{"formula": "Al8Rh3Ir3", "sg": "Pm", "xc": "PBEsol+DMFT", "largest lasting moment of a d shell in the paramagnet [μB]": 0.059, "largest instantaneous moment of a d shell [μB]": 1.093, "mass enhancement of the quasiparticles": 1.024}
{"formula": "RuScSr2O6", "sg": "R-3", "xc": "PBEsol+DMFT", "remark": "not the ground state", "largest lasting moment of a d shell in the paramagnet [μB]": 2.351, "largest instantaneous moment of a d shell [μB]": 2.664}
{"formula": "TiWO4", "sg": "I4_1md", "case": "(110) facet, film thickness 7.1 Å", "xc": "PBEsol+DMFT", "largest lasting moment of a d shell in the paramagnet [μB]": 0.110, "largest instantaneous moment of a d shell [μB]": 1.287}
{"formula": "Pt2PdSe6", "sg": "P-31m", "case": "sheet, 1 layer", "xc": "PBEsol+DMFT", "largest lasting moment of a d shell in the paramagnet [μB]": 0.000, "largest instantaneous moment of a d shell [μB]": 0.975}
{"formula": "Co4HfAs2", "sg": "P4_2/mnm", "xc": "PBEsol+DMFT", "largest lasting moment of a d shell in the paramagnet [μB]": 0.321, "largest instantaneous moment of a d shell [μB]": 1.436, "mass enhancement of the quasiparticles": 1.547}
{"formula": "WV3Se8", "sg": "Cm", "case": "sheet, 1 layer", "xc": "PBEsol+DMFT", "largest lasting moment of a d shell in the paramagnet [μB]": 0.665, "largest instantaneous moment of a d shell [μB]": 1.903, "mass enhancement of the quasiparticles": 1.596}
{"formula": "Nb2CN", "sg": "P6_3/mmc", "case": "boron-on-carbon substitution, site fraction 1/8", "xc": "PBEsol+DMFT", "largest lasting moment of a d shell in the paramagnet [μB]": 0.077, "largest instantaneous moment of a d shell [μB]": 1.645}
{"formula": "NiMn2Cr", "sg": "Fm-3m", "case": "tin-on-chromium substitution, site fraction 1/8", "xc": "PBEsol+DMFT", "largest lasting moment of a d shell in the paramagnet [μB]": 2.164, "largest instantaneous moment of a d shell [μB]": 2.804}